SCAN gives ordered Li<sub>3</sub>P<sub>0.5</sub>As<sub>0.5</sub> in P-6m2, No. 187 (+4.5% equibiaxial strain in (10-10)) an atomic volume of 16 Å3/atom.
r2SCAN gives the W-Nb compound WNb<sub>2</sub> in P-3m1, No. 164 an atomic volume of 17 Å3/atom.